LiPtBi [No. 216], wavelength: 450, thickness: 10 / r²SCAN, for the best-conducting or the mean polarisation / lowest plasmon energy (best-conducting or mean polarization): 14.38 eV
CaGeSb$_{2}$ [No. 123] / r²SCAN, for the best-conducting or the mean polarisation / lowest plasmon energy (best-conducting or mean polarization): 14.88 eV
NiCuBe$_{2}$ [No. 225] / r²SCAN, for the best-conducting or the mean polarisation / lowest plasmon energy (best-conducting or mean polarization): 17.70 eV
KTe$_{3}$ [No. 63] / r²SCAN+rVV10, for the best-conducting or the mean polarisation / lowest plasmon energy (best-conducting or mean polarization): 5.09 eV